First-principles data

Within r²SCAN linear response, Monte Carlo, the potassium iron oxide KFe₅O₈ [No. 212] is found to have a Curie temperature from linear response of 938 K.

CoNi₃ intermetallic [No. 51] (transition: Curie) was studied in r²SCAN linear response, Monte Carlo, where its Curie temperature from linear response equals 1382 K. Experiment gives Ni0.75Co0.25 (alloy, Fm-3m) a Curie temperature of 911 K (approximate literature value).

L12 FeNi₃ (transition: Curie) was studied in r²SCAN linear response, Monte Carlo, where its Curie temperature from linear response equals 1482 K. As measured, FeNi3 (Pm-3m) has a Curie temperature of 890 K.